First-principles data

* SrPdSi2Ge (C2, No. 5): TPSS (remark: doubtful: it includes the strain energy of another functional's geometry) enthalpy of mixing ΔH_mix from the I4mm end members SrPdSi3 and SrPdGe3 13.85 meV atom⁻¹